Simulation summary

## NbWSe2S2 (space group P3m1, trigonal), 2/2 superlattice
PBE+D3(BJ) results
density: 7.176 g/cm³
mean distance to the nearest neighbour: 2.478 Å
lattice constant a: 3.287 Å
lattice constant c: 12.34 Å
mean distance from Se to its 3 nearest neighbours: 2.565 Å
mean distance from S to its 3 nearest neighbours: 2.435 Å

## antiperovskite Ti3InC (space group Pm-3m)
DFT (PBEsol) results
density: 6.069 g/cm³
mean distance to the nearest neighbour: 2.273 Å
lattice constant a: 4.198 Å
mean distance from In to its 12 nearest neighbours: 2.969 Å
experiment: a = 4.207 Å (perovskite, carbon content approximate)

## Ga4PAsBiSb (space group Cm, monoclinic), 2/2 superlattice
DFT (r2SCAN) results
density: 5.760 g/cm³
mean distance to the nearest neighbour: 2.474 Å
lattice constant a: 13.89 Å
lattice constant b: 4.169 Å
lattice constant c: 14.47 Å
β of the conventional cell: 99.96 °